Task: estimate the GGA-PBEsol result for Cs2BaCaZnSe4 in Cm.
Answer: static relative permittivity 13

Task: estimate the r²SCAN result for In2Ga2AlAs2P3 in Cm.
Answer: static relative permittivity 12

Q: What does r²SCAN give for Sr6Te2S3Se in C2?
A: The static relative permittivity is 12.

Q: What does GGA-PBEsol give for Sc2InGaN4 in C2/m?
A: The static relative permittivity is 54.

Q: What does r²SCAN give for KCuS in Cmcm?
A: The static relative permittivity is 6.

Task: estimate the GGA-PBEsol result for Rb2LaBiSe4 in P2/m.
Answer: static relative permittivity 23

Task: estimate the r²SCAN result for LiLu2NbO6 in R3.
Answer: static relative permittivity 16

Q: What does r²SCAN give for SrCaZrPbO6 in R3 (uniaxial strain ε = +0.8% along [1-100])?
A: The static relative permittivity is 22.

Task: estimate the r²SCAN result for ZnAlAsS in R3m (biaxial ε∥ = +2%, (10-10) plane).
Answer: static relative permittivity 10

Q: What does r²SCAN give for Sc2CS in I-42d?
A: The static relative permittivity is 30.

Task: estimate the r²SCAN result for Ca2SF2 in P-3m1 (shear strain of +3% between the [0001] and [1-100] directions).
Answer: static relative permittivity 9

Task: estimate the r²SCAN result for GeCO2Cl in C2/m.
Answer: static relative permittivity 5

Q: What does r²SCAN give for orthorhombic cadmium stannate (remark: doubtful)?
A: The static relative permittivity is 13.

Task: estimate the r²SCAN result for YInGa2N4 in I-4.
Answer: static relative permittivity 12

Task: estimate the GGA-PBEsol result for Cu2ZnSiS4 in Pc (+2% uniaxial strain along [100]).
Answer: static relative permittivity 10

Q: What does GGA-PBEsol give for HfZr2SiO8 in I-42m (at 10 GPa)?
A: The static relative permittivity is 20.

Q: What does r²SCAN give for Ag2HfWO6 in R-3 (in the Na2HfWO6 lattice)?
A: The static relative permittivity is 89.

Q: What does GGA-PBEsol give for ordered Mg0.5Hg0.5Se in R-3m?
A: The static relative permittivity is 10.

Task: estimate the GGA-PBEsol result for RbTlSe in R3m (in the RbTlS lattice).
Answer: static relative permittivity 10

Q: What does GGA-PBEsol give for scandium tantalate in I-4m2?
A: The static relative permittivity is 33.

Task: estimate the r²SCAN result for La2S2Po in C2/m.
Answer: static relative permittivity 16

Task: estimate the GGA-PBEsol result for SrZnOTe in P63mc (biaxial ε∥ = +1.5%, (10-10) plane).
Answer: static relative permittivity 12

Task: estimate the GGA-PBEsol result for K2CdGeO4 in I-4.
Answer: static relative permittivity 13

Q: What does GGA-PBEsol give for LaBi2O4Br in P4/mmm (uniaxial strain ε = -0.8% along [100])?
A: The static relative permittivity is 31.

Task: estimate the GGA-PBEsol result for Sr5Se4Te in Immm (on the lattice of Ba5Se4Te).
Answer: static relative permittivity 20

Task: estimate the GGA-PBEsol result for hafnium germanate in Pmn21 (in the HfZrO4 lattice).
Answer: static relative permittivity 37

Task: estimate the GGA-PBEsol result for Mg5S4Te in I-4m2 (-1% biaxial strain in the (001) plane).
Answer: static relative permittivity 7

Task: estimate the r2SCAN+D4 result for LaBiO2S in P21/m.
Answer: static relative permittivity 24

Q: What does GGA-PBEsol give for Rb2CAs2 in C2/m?
A: The static relative permittivity is 8.

Q: What does GGA-PBEsol give for NaTe in P-1 (remark: doubtful: two programs disagree under PBEsol)?
A: The static relative permittivity is 20.

Task: estimate the GGA-PBEsol result for GaGe3C3N in Pm.
Answer: static relative permittivity 11

Task: estimate the GGA-PBEsol result for SrTlClBr2 in P21/m.
Answer: static relative permittivity 9